DFT results

Within r2SCAN, amorphous Si oxynitride with 85% N (remark: a learned potential made the glass) is found to have a static dielectric constant of 8.14.